First-principles data

* Na2HgSe2 [I4/mmm, no. 139]: PBEsol unit cell dimension a 4.226 Å, unit-cell parameter c 16.30 Å
* CdIn2GeAs4 [I-42m]: MACE-MPA-0+D3(BJ) (machine-learned potential) (remark: without LO-TO splitting) highest-frequency Γ mode without LO–TO splitting 244 1/cm
* CrP4 [C2/c]: AM05 density of states within about 0.4 eV of the Fermi energy 0.312 states/eV per atom
* ZrTa2C3 [I4/mmm]: r2SCAN+rVV10 density of states within about 0.2 eV of the Fermi energy 0.286 states/eV per atom
* Ta3MoSi2 [Fmm2, no. 42]: r2SCAN density of states within about 0.4 eV of the Fermi energy 0.643 states/eV per atom
* Ti2GaN [R3m, no. 160]: HISS density of states within about 0.2 eV of the Fermi energy 0.326 states/eV per atom, Fermi-surface average of v_F 4.984 10⁵ m/s
* B2NP [P-4m2, no. 115], (100) surface, 13.0 Å film: HSE06 calculated min. direct gap 1.766 eV
* AgInSe2 [R-3m, no. 166], Zn substitutional on Ag, 1 in 7: optB88-vdW density of states within about 0.4 eV of the Fermi energy 0.289 states/eV per atom